With GGA-PBEsol, we obtain for CrAu4 (I4/m) a computed energy band gap of 0.00 eV.
Calculations on Li3Sb (P6_3/mmc) with HSE06@PBE yield a computed energy band gap of 0.85 eV. Measurements on it find a band gap of 1.0 eV (α, Na3As type, thermal gap, approximate).
With HSE06@PBE, we obtain for InAlAsP (P3m1) a computed energy band gap of 1.94 eV.
With PBE0@PBE, we obtain for an isolated sheet of SbBr3 (R-3) (3 layers) a computed energy band gap of 4.20 eV.
With r2SCAN+D4, we obtain for the (11-20) surface of HgMgSeTe (R3m) (6.7 Å film) a computed energy band gap of 1.70 eV.
With GGA-PBE, we obtain for a (0001)-oriented film of Al2O3 (about 11 Å thick, with Y for the outermost Al) a computed energy band gap of 0.53 eV.
With GGA-PBEsol, we obtain for a (001)-oriented film of ZrTiO4 (about 8 Å thick ({001} on the underlying tetragonal axes)) a computed energy band gap of 2.45 eV.
Calculations on the Pt2Ga3 (0001) surface (P-3m1) (20.9 Å film) with GGA-PBEsol yield a computed energy band gap of 0.00 eV.
Calculations on the Ni3Al4 (001) surface (C2/m) (13.6 Å film) with GGA-PBEsol yield a computed energy band gap of 0.00 eV.
Calculations on CaZnBr4 (C2/m) with PBE+D3(BJ) yield a computed energy band gap of 2.96 eV.
Calculations on the B2 HfOs (110) surface (6.8 Å film) with GGA-PBEsol yield a computed energy band gap of 0.00 eV.
With HSE06@PBE, we obtain for the Nb2O5 (010) surface (Pmmn) (6.4 Å film) a computed energy band gap of 3.71 eV. In the lab, bulk Nb2O5 (amorphous) shows a band gap of 3.4 eV.